{"formula": "a-SiO2 (4.1 OH/nm²)", "case": "band of the bend of CH bonded to two C and Hf (mixed with the C-C stretch of CH bonded to two C and Hf; the highest in wavenumber of 5 such; 2 modes per cell) at the reacting site before the step O-H* + O-Hf(C5H5)(NMe2)2* → (O)2Hf(C5H5)(NMe2)* + HNMe2 (earlier: HfCp(NMe2)3 binds at O-H and loses NMe2 as HNMe2), 1.5 nm² cell", "xc": "GGA-PBEsol", "remark": "not checked against measurements; one small patch, and a learned potential made the glass; rough, from few k-points", "infrared intensity per cell, sum of the two in-plane polarizations [km/mol]": 6.5}